DFT results

optB88-vdW gives triclinic P10Si7Sr (space group #1) a heat of formation of -0.30 eV per atom.

LDA gives the (100) surface of Ca6Zn5Sn (space group Immm) (7.7 Å film) a work function φ of 2.58 eV.

vdW-DF-cx predicts that trigonal Cs2F12La2PbSn (space group #143) has a CBM effective mass of 0.99 m_e.

HSE06 gives neutral interstitial F in trigonal Mg2S3TeZn2 (space group #156) (32-atom cell) a computed energy gap between occupied and unoccupied states of 0.000 eV.

r²SCAN gives monoclinic Mo2Ta2W3 (space group #12) a unit-cell parameter a of 9.585 angstrom, a cell length b of 4.512 angstrom and a lattice constant c of 5.311 angstrom.

BEEF-vdW predicts that the (110) surface of Mn2CoAl (space group P4mm) (4.0 Å film) (remark: doubtful) has a spin polarization near the Fermi level of -46.69 %.

PBEsol predicts that rhombohedral CoNi3Pd (space group #160) has a v_t (polycrystal) of 3.169 km/s and a Debye temperature (elastic) of 468.6 K.

PBEsol gives the (100) facet of orthorhombic perovskite CaO3V (10.6 Å film) a near-Fermi-level density of states (DOS, window half-width ≈ 0.4 eV) of 0.420 states/eV per atom, a spin polarization near the Fermi level of 22.79 % and a largest atomic spin magnetic moment of 0.395 μB.

MACE-MPA-0 (machine-learned potential) predicts that a neutral vacancy on the Cr sublattice (14-fold site) in tetragonal Cr3V2 (space group #139) (25-atom cell, V-rich) has an E_form of 3.16 eV.

r2SCAN+rVV10 gives a freestanding sheet of monoclinic Br2O2Pb4S (space group #12) (2 layers) a CBM effective mass of 0.29 m_e.

HSE06 gives a Bi atom occupying a Hf lattice site (site 1 of 3) in a sheet of Hf3SeTe7Zr (1 in 12) a computed largest eigenvalue gap in the neighborhood of the Fermi level of 0.418 eV and a computed energy gap between occupied and unoccupied states of 0.000 eV.

r2SCAN+SOC gives a neutral vacancy on the Sb sublattice in trigonal Hf3NiSb2Zr3 (space group #157) (27-atom cell, from the pure elements) (remark: doubtful: it includes the strain energy of another functional's geometry) an E_form of 4.59 eV.

PBEsol predicts that Ce2TeSeCl2 (space group P4mm) has a near-Fermi-level density of states (DOS, window half-width ≈ 0.4 eV) of 2.457 states/eV per atom, a spin polarization near the Fermi level of 87.96 %, a largest atomic spin magnetic moment of 0.953 μB and a ΔH_mix relative to CeTeCl (P4/nmm) and CeSeCl (P4/nmm) of 26.81 meV atom⁻¹.

HSE06 predicts that the (10-10) facet of hexagonal CrGeZr (space group #189) (5.8 Å film) (remark: doubtful: it includes the strain energy of another functional's geometry) has an E_surf of 2.23 J/m².

rMS-RPBEl predicts that the (110) facet of cubic CuGaHfSc (space group #216) (9.2 Å film) has a near-Fermi-level density of states (DOS, window half-width ≈ 0.2 eV) of 0.892 states/eV per atom and a largest atomic spin magnetic moment of 0.000 μB.

HSE06 predicts that Mg substituting for Ga in InGa2As2Sb (space group I-4m2) (1 in 10) (remark: doubtful: it includes the strain energy of another functional's geometry) has a ΔE_sub of 0.43 eV.